{"compound": "La₄AgPdNi₆As₈", "space_group": "No. 121", "method": "TM", "remark": "doubtful: it includes the strain energy of another functional's geometry", "formation energy [eV per atom]": -0.89}
{"compound": "Zr₄C₂SbS", "space_group": "No. 187", "system": "neutral Zr-site vacancy (site 2 of 2), supercell of 32 atoms", "method": "DFT (PBEsol)", "density of states within about 0.4 eV of the Fermi level [states/eV per atom]": 0.369}
{"compound": "(100) CaAuZn₃ surface", "space_group": "No. 107", "system": "8.1 Å slab", "method": "r2SCAN meta-GGA", "mean distance to the nearest neighbour [Å]": 2.633, "distance between the film's outermost nuclei [Å]": 6.211, "shortest distance between two atoms [Å]": 2.502}
{"compound": "(112̄0) Ti₂CoNi₂Si₄ surface", "space_group": "No. 156", "system": "7.7 Å slab", "method": "BEEF-vdW", "density of states within about 0.2 eV of the Fermi level [states/eV per atom]": 0.625}
{"compound": "CsCl-type CoSi", "space_group": "Pm-3m", "system": "W substituting for Co, 12.5% W", "method": "DFT-LDA", "density of states within about 0.4 eV of the Fermi level [states/eV per atom]": 0.689, "net spin moment of the cell [μB]": 0.001, "largest spin moment on one atom [μB]": 0.000}
{"compound": "(100) SrAu₂Al₂ surface", "space_group": "No. 139", "system": "4.3 Å slab", "method": "DFT (PBEsol)", "surface energy [J/m²]": 1.15}
{"compound": "Te₄O₉", "space_group": "No. 148", "system": "Al replacing Te (6-fold site), site fraction 1/8", "method": "HSE06 hybrid DFT", "remark": "doubtful: it includes the strain energy of another functional's geometry", "substitution energy [eV]": -1.11}
{"compound": "ScTeSe", "space_group": "No. 63", "system": "P replacing Te, dopant: P, 8.33%", "method": "r2SCAN+SOC", "density of states within about 0.4 eV of the Fermi level [states/eV per atom]": 0.210}
{"compound": "(100) V₃C surface", "space_group": "No. 59", "system": "4.1 Å slab", "method": "DFT-LDA", "remark": "doubtful: it includes the strain energy of another functional's geometry", "surface energy [J/m²]": 2.85}
{"compound": "ZrCoGe", "space_group": "P4/nmm", "method": "DFT (PBEsol)", "volume [Å³ per atom]": 15.3}
{"compound": "NbP4", "space_group": "C2/c", "method": "PET-OMAD-S (machine-learned potential)", "volume [Å³ per atom]": 17.0}
{"compound": "Ti4Si3Ge", "space_group": "P2/m", "method": "v2-sregTM", "density of states within about 0.4 eV of the Fermi level [states/eV per atom]": 0.577}